According to B2GP-PLYP-D3(BJ)//ωB97X-D3(BJ), gaseous ZrF2Cl⁻ (singlet, anion of: chlorodifluorozirconium) has a singlet–triplet splitting ΔEST (triplet minus singlet, no ZPE) of 0.43 eV.

At the r2SCAN-D4//ωB97X-D3(BJ) level, gaseous RuOF3⁻ (singlet, anion of: trifluorooxoruthenium) (remark: a ground state's spin is unsure) shows a singlet–triplet splitting ΔEST (triplet minus singlet, no ZPE) of -0.15 eV and a quintet-state electronic energy relative to the singlet state of -0.05 eV.

At the r2SCAN-D4//ωB97X-D3(BJ) level, gaseous BHEt⁻ (singlet, anion of: ethylhydridoboron) (remark: a ground state's spin is unsure) shows a singlet–triplet splitting ΔEST (triplet minus singlet, no ZPE) of -0.13 eV.